DFT results

We ran DD-RSH-CAM on MgHgS2 in R-3m (at 6 GPa) and found that its calculated lowest direct band-gap energy E_dir is 2.995 eV.